First-principles data

* hexagonal MoCo2 (#194): EAM (force field) bulk modulus B0 174 GPa
* rhombohedral Co3PdNi (#160), (11-20) facet, t_film = 8.9 Å: DFT (PBEsol) DOS near EF (about ±0.2 eV) 1.137 states/eV per atom, spin polarization near EF -69.10 %, maximum site-projected spin moment 1.966 μ_B
* Co2RhNiAgAl5 (Amm2): vdW-DF3-opt1 DOS near EF (about ±0.4 eV) 0.414 states/eV per atom
* tetragonal TaNb8 (#139), (100) facet, t_film = 19.6 Å: DFT (PBEsol) surface energy per unit area 2.61 J/m2
* Cr4AlB6 (Cmmm), In substituting for Al, 1 in 4: hybrid DFT (HSE06) (remark: doubtful: it includes the strain energy of another functional's geometry) substitution energy E_sub 2.31 eV
* Cu3Nb2O8 (P-1), (001) surface, 5.8 Å film: r2SCAN+D3(BJ) (remark: not the ground state) net spin moment 0.23 μB/atom
* trigonal NbTi2SiC4 (#156), (11-20) facet, t_film = 6.5 Å: hybrid DFT (HSE06) (remark: doubtful: it includes the strain energy of another functional's geometry) surface energy per unit area 1.97 J/m2
* cubic NaTl2AlF6 (#225), (110) facet, t_film = 5.9 Å: hybrid DFT (HSE06) IP 7.70 eV
* monoclinic Al4Te3S3 (#8): vdW-DF-cx computed bandgap 2.40 eV
* orthorhombic WMoSeTe3 (#31), 2D sheet, 1 layer thick: hybrid DFT (HSE06) (remark: doubtful) IP 5.37 eV
* cubic rhenium trioxide: DFT (PBEsol) a-axis lattice constant 3.746 Å, ρ_calc 7.398 g/cm³, nearest-neighbor distance averaged over all atoms 1.873 Å, mean bond length at the Re site for 6-fold coordination 1.873 Å; vs experiment: a = 3.75 Å (cubic ReO3 type, approximate value), density 7.43 g/cm³
* trigonal Mg7In4Sn (#164), neutral In vacancy (site 1 of 2), 48-site supercell: DFT-LDA DOS near EF (about ±0.4 eV) 0.381 states/eV per atom
* monoclinic beryllium diphosphide (BeP2) (#15), Ir incorporated on the P sublattice (site 1 of 5), 1 of 16 replaced: DFT-LDA (remark: doubtful: it includes the strain energy of another functional's geometry) substitution energy E_sub 1.71 eV
* Mg3Pt7, thin (100)-oriented layer, ~14 Å thick ({110} of the parent cubic lattice), outermost Mg replaced by Cd: DFT (PBEsol) work function φ 4.70 eV
* MoIr, thin (110)-oriented layer, ~10 Å thick ({100} of the parent cubic lattice), outermost Ir replaced by Rh: HSEsol computed bandgap 0.00 eV
* monoclinic SrMg3C8 (#8): PET-OMat-S (machine-learned potential) highest Gamma-point phonon wavenumber of the calculated cell 1913 cm-1